Q: What does HSE06 on r2SCAN geometries give for a Ga atom (bonded to 4 O at 1.83 to 1.92 Å) in amorphous Ga-Zn oxide (Ga:Zn = 1:1) (defect-free, quenched sample 4) (remark: such values missed their lab check; a learned potential made the glass)?
A: The ⁷¹Ga QCC (C_Q) is 13.7 MHz.

Task: estimate the r2SCAN result for a Ga atom (bonded to 4 O; 2.86 Å from the defect) at an O vacancy (charge 0; the missing O was bonded to 3 In and 1 Ga; nearest metals In at 1.9 Å, In at 2.1 Å, In at 2.3 Å, Ga at 2.9 Å and Zn at 3.3 Å) in amorphous In-Ga-Zn oxide (In:Ga:Zn = 3:1:2) (remark: such values missed their lab check; a learned potential made the glass).
Answer: ⁷¹Ga QCC (C_Q) 27.9 MHz and EFG asymmetry parameter η 0.45